Simulation summary

rev-vdW-DF2 predicts that HI dissociation (HI* → H* + I*) on NbSi2(10-12), Si terminated, at an I precoverage of 5.2 per nm² (1.53 nm² cell) (remark: the surface itself rearranges; the saddle is mainly another motion than the bond's breaking) has an I-H bond length in the transition state (breaking bond) of 1.70 Å, a modulus of the imaginary harmonic frequency of the transition structure on a rigid slab of 43 cm^-1, a q_ads(TS), net Bader charge of -0.02 e and a ZPE(TS) − ZPE(reactant state) of -0.02 eV.
rev-vdW-DF2 predicts that OH adsorbed on Ir(111) precovered with 3.9 CO per nm² (1.03 nm² cell) has a d_min(O–Ir), adsorbate O to surface Ir of 2.17 Å and a r(O–H) within the adsorbate of 0.98 Å.
r²SCAN gives TiAl3 [I4/mmm] (D022 structure, in tension along [100], other stresses relaxed) a length of the most stretched Ti–Al bond at 12.5% tensile strain of 3.051 Å, a length of the most stretched Ti–Al bond at 13.1% tensile strain of 3.067 Å, a length of the most stretched Ti–Al bond at 13.8% tensile strain of 3.123 Å and a length of the most stretched Ti–Al bond at 15% tensile strain of 3.159 Å.
HSE06 on r²SCAN+rVV10 geometries gives the polar Pca2₁ phase of HfO2 with 6.25 cat.% Al and 3.12 cat.% Mo (stress-free, one quasi-random Hf29Al2MoO64 cell, uniform polarization reversal with oxygen crossing the cation planes, through Pbcm) (remark: not checked against measurements) a polarisation switching barrier of 186.8 meV per formula unit.
DD-RSH-CAM gives lithium replacing gallium in luzonite-type Ga0.75Al0.25As (an ordered alloy) a highest stable defect charge state of 0.00 e and a lowest stable charge state of -2 e.
r²SCAN+rVV10 gives the reaction Ge-Ge + H2 → Ge-H + H-Ge of one molecule with one Ge-Ge bond in amorphous-phase GeSe (at one 2.52 Å bond picked as typical, with the attacked Ge bonded to 4 Ge, and the leaving Ge to 2 Se and 2 Ge at angles of 85°, 114° and 120° to the bond) (remark: a learned potential made the glass; other bonds change too; the highest of 3 saddles) a ZPE correction to the TS energy (relative to the gas-phase molecule and the empty glass) of 0.08 eV.
r²SCAN ΔSCF gives a scandium–tungsten defect pair (Sc_{Hf}–W_{Hf}) in monoclinic hafnium(IV) oxide (charge +1, atom: Sc with 7 O at 2.04 to 2.30 Å, part of the defect) (remark: such values missed their lab check, which had only other elements) a Sc 2p XPS chemical shift vs. Sc on the Hf site (q = -1) of 0.58 eV, a Sc 2p initial-state CLS vs. Sc_Hf (q = -1) of 0.61 eV and a final-state contribution to the Sc 2p core-level shift relative to Sc on the Hf site in charge state -1 of -0.03 eV.
r²SCAN+rVV10 gives a W atom (bonded to O and 4 Cl, and to Si and Co of the surface) of intact adsorbed WOCl4 on bare CoSi2(111), ending in a Si-Co-Si trilayer (coverage 0.91 per nm²) (remark: partly dissociated, with a bond stretched by over 18%; at best metastable, as a reacted form is lower) a length of the W–O bond of 1.82 Å, a shortest W–Cl bond of 2.30 Å, a d_max(W–Cl) of 2.85 Å, a r(W_ads–Si_surf) of 2.52 Å, a r(W_ads–Co_surf) of 2.72 Å and a vertical distance above the highest heavy atom of the adsorbate-free surface of 1.9 Å.